When a neutral Ni interstitial in PdNiIn2Bi (P3m1) (30-atom cell) is calculated with r2SCAN, the N(E) within ~0.4 eV of E_F is 0.469 states/eV per atom.
We ran SOGGA11 on a neutral Zn vacancy (V_Zn) (site 1 of 2) in Zn2SnAs3 (Cc) (36-atom cell) and found that its N(E) within ~0.4 eV of E_F is 0.246 states/eV per atom.
When Hf incorporated on the Zr sublattice (Hf_Zr) (15-fold site) in Zr3AlC (Cmcm) (1 in 18) is calculated with HSE12s, the N(E) within ~0.4 eV of E_F is 0.516 states/eV per atom.
When Ga incorporated on the Al sublattice (Ga_Al) in Ag3Al (C2/m) (1 in 8) is calculated with PBEsol, the N(E) within ~0.4 eV of E_F is 0.281 states/eV per atom.
We ran WC on Cu3AuAg2Zn8 (Pm) and found that its N(E) within ~0.4 eV of E_F is 0.238 states/eV per atom.
When HfZr6In (P-6m2) is calculated with HSE06, the N(E) within ~0.4 eV of E_F is 0.602 states/eV per atom.
We ran mBEEF on Ag incorporated on the Mg sublattice (Ag_Mg) (site 1 of 2) in Mg3HfAu4 (P4/mmm) (1 in 12) and found that its N(E) within ~0.4 eV of E_F is 0.439 states/eV per atom.
When neutral interstitial C (C_i) in Zr2AuAg (P4mm) (32-atom cell) is calculated with HISS, the N(E) within ~0.4 eV of E_F is 0.394 states/eV per atom.
When Ag3AsSe4 (P-43m) is calculated with LDA, the N(E) within ~0.4 eV of E_F is 0.452 states/eV per atom.
We ran r2SCAN on TiCo2Al3 (P4/mmm) and found that its N(E) within ~0.4 eV of E_F is 0.543 states/eV per atom.
We ran TM on Ni3Sn2In (Cmcm) and found that its N(E) within ~0.4 eV of E_F is 0.513 states/eV per atom.
We ran r2SCAN on a neutral S vacancy (V_S) in HfSnS2 (R-3m) (36-atom cell) and found that its N(E) within ~0.4 eV of E_F is 0.444 states/eV per atom.
We ran r²SCAN-L on Zr6AuSn (Pm-3) and found that its N(E) within ~0.4 eV of E_F is 0.875 states/eV per atom.
We ran r2SCAN on neutral interstitial Sn (Sn_i) in L12 lanthanum tristannide (Pm-3m) (32-atom cell) and found that its N(E) within ~0.4 eV of E_F is 0.490 states/eV per atom.
We ran r2SCAN on Sr substituting for Ba in BaIrCu (C2/m) (1 in 12) and found that its N(E) within ~0.4 eV of E_F is 0.448 states/eV per atom.
We ran PBEsol on a neutral N vacancy (V_N) (site 3 of 6) in W5MoN6 (P3m1) (48-atom cell) and found that its N(E) within ~0.4 eV of E_F is 0.658 states/eV per atom.